Computed values

Ag3 Co3 Ni2 [Cmmm] was studied in PBEsol, where its net magnetic moment μ equals 0.77 μ_B/atom.
A neutral Mg-on-Ga antisite (Mg_Ga) (site 2 of 2) in Ga2 Mg3 N8 Si3 [P-4] (32-atom cell, from the pure elements) was studied in optPBE-vdW (remark: doubtful: it includes the strain energy of another functional's geometry), where its defect formation energy equals 0.20 eV.